First-principles data

ScB5N6 (P-62m) | PBE+D3(BJ) (remark: doubtful) | harmonic average of the effective mass of holes over crystal directions: 2.547 m_0